trigonal yttrium oxyselenide (Y2O2Se) (P-3m1), -2% strain applied along the [0001] axis by LAK -> V/N 17.7 Å^3/atom
trigonal HfVPtSe6 (P3m1) by PBE (remark: doubtful: it includes the strain energy of another functional's geometry) -> E_f -0.77 eV/atom
FeB-type zirconium monosilicide, (010) in-plane biaxial strain of -1.5% by PBE -> distance from silicon to the furthest atom in its first coordination sphere 2.883 Å, (010) out-of-plane strain 1.153 %
beta-lithium aluminide, (111) in-plane biaxial strain of +1% by MACE-MPA-0 (machine-learned potential) -> lowest ω_opt(Γ) (< 0 if imaginary) 243.9 cm⁻¹
tetragonal YSc2GaN4 (I-4m2) by PET-OMat-S+D3(BJ) (machine-learned potential) -> E_f -1.47 eV/atom
orthorhombic MnAuFeO4 (Pnma) by PBE+U -> a 10.00 Å, lattice parameter b 6.021 Å, c 5.590 Å
Sc2YAlO6 (P-6m2) by MACE-MPA-0 (machine-learned potential) -> G_VRH 47.48 GPa, Hill-averaged Young's modulus 128.3 GPa, C11 215.5 GPa, C12 161.7 GPa, C13 87.25 GPa, C33 204.1 GPa
orthorhombic CrNbS4 (Cmmm), spins antiparallel between neighbouring (110) planes by PBEsol -> average DOS within approximately ±0.4 eV of the Fermi level 0.438 states/eV per atom, maximum local spin moment 2.150 Bohr magnetons, E − E(FM start) -243.8 meV per Cr atom